Calculated properties

Ag2Ga2S3Te in C2, under biaxial strain of +1.5% in the (010) plane
functional: HSE06
lattice constant a: 12.37 Å
lattice constant b: 5.725 Å
lattice constant c: 6.137 Å
density: 4.993 g/cm³
mean distance to the nearest neighbour: 2.414 Å
shortest distance from Ag to its first shell of neighbours: 2.577 Å